Computed values

DFT (PBEsol) gives AsCu<sub>4</sub>P<sub>3</sub>Ra<sub>2</sub> (Amm2) a ΔE<sub>f</sub> of -0.49 eV atom⁻¹. SevenNet-l3i5+D3(BJ) (machine-learned potential) gives S<sub>6</sub>SeSn<sub>4</sub>Te (P1) a ΔE<sub>f</sub> of -0.45 eV atom⁻¹. PET-MAD-S 1.6 (machine-learned potential) gives Al<sub>6</sub>Cu<sub>2</sub>Pt<sub>3</sub>Ru (I4mm) a ΔE<sub>f</sub> of -0.74 eV atom⁻¹. optB88-vdW predicts that LaMg<sub>3</sub> (Fm-3m) has a ΔE<sub>f</sub> of -0.13 eV atom⁻¹. When it is measured, the formation enthalpy is -53.6 kJ/mol.